Calculated properties

- fluorite-type PtGa₂ [No. 225]: DFT (PBEsol) bulk modulus 133 GPa
- NaLiSc₂Se₄ [No. 123]: PET-OMAD-S (machine-learned potential) lowest optical phonon at the zone centre (negative if imaginary) 52.87 cm⁻¹
- Ge₄Se₃S [No. 36]: rev-vdW-DF2 volume 22.9 Å³/atom
- TaCrH [Amm2]: MACE-MPA-0 (machine-learned potential) volume 10.6 Å³/atom
- V₂GeO [No. 65], at 8 GPa: DFT (PBEsol) longest distance from Ge to its first shell of neighbours 2.581 Å, change in volume -5.032 %
- MgCo₆P₄ [No. 187], uniaxial [0001] strain of +1%: r2SCAN meta-GGA mean transverse strain -0.308 %
- Al₆P₅As [No. 156], (0001) in-plane biaxial strain of +1%: DFT (PBEsol) lattice constant a 3.932 Å, lattice constant c 18.96 Å, density 2.561 g/cm³, mean distance to the nearest neighbour 2.378 Å, shortest distance from Al to its first shell of neighbours 2.369 Å, longest distance from Al to its first shell of neighbours 2.455 Å
- NiAs-type PtPb, lattice parameters set to PtSn values: DFT-LDA density of states within about 0.2 eV of the Fermi level 0.455 states/eV per atom, mean Fermi velocity 8.318 10⁵ m/s
- AgCuMn₂As₂ [No. 6], uniaxial [100] strain of -1.5%: DFT-LDA density of states within about 0.4 eV of the Fermi level 0.442 states/eV per atom, largest spin moment on one atom 3.721 μB
- ScGa₂AlO₆ [No. 8], at 3 GPa: PET-OMat-S+D3(BJ) (machine-learned potential) volume 10.2 Å³/atom
- Hg₂BiBr [No. 156]: DFT (PBE) volume 34.6 Å³/atom
- CsInCl₂ [No. 63], lattice parameters set to CsNaCl₂ values: DFT-LDA hole mass (harmonic mean over directions) 0.607 m_e
- C11b NbSi₂ [No. 139]: SevenNet-l3i5 (machine-learned potential) (remark: without LO-TO splitting) top optical phonon 394 cm-1
- Pb₃Ga₈ [No. 71]: DFT (PBEsol) density of states within about 0.4 eV of the Fermi level 0.390 states/eV per atom
- CuAl₃ [No. 123]: PET-OMat-S (machine-learned potential) bulk modulus 91 GPa
- AlGa₃As₄ [No. 9]: DFT-LDA energy relative to the Cm order with 42% unlike pairs 0.043 meV/atom
- LaTaO4 [P2/c], -0.5% uniaxial strain along [001]: PET-OMat-S (machine-learned potential) lowest optical phonon at the zone centre (negative if imaginary) 96.30 cm⁻¹
- W₂CO [No. 187]: DFT (PBE) density of states within about 0.2 eV of the Fermi level 0.507 states/eV per atom, mean Fermi velocity 5.316 10⁵ m/s
- Rb₂PbClF₆ [No. 225]: DFT-LDA energy of formation -2.10 eV/atom
- SnSiS [No. 129]: DFT (PBE) (remark: doubtful: it relaxed to a cell whose proportions differ from the given one's by over 8%) calculated band gap 0.00 eV
- InScZnO4 [R3m]: PET-OMat-S (machine-learned potential) volume 13.1 Å³/atom
- BNbO4 [I41/amd]: DFT (PBEsol) lowest optical phonon at the zone centre (negative if imaginary) 140.7 cm⁻¹, mean electronic relative permittivity 5.926, long-wavelength refractive index (mean over directions) 2.434, birefringence (extraordinary less ordinary index) -0.027
- GaS [P63mc], +1.12% shear strain between [1-100] and [11-20]: DFT-LDA (remark: doubtful) mean electron mass 0.17 m_e
- Co₅PtNi₄ [No. 156]: DFT (PBE) density of states within about 0.2 eV of the Fermi level 1.021 states/eV per atom, spin polarisation near the Fermi level -67.96 %, largest spin moment on one atom 1.819 μB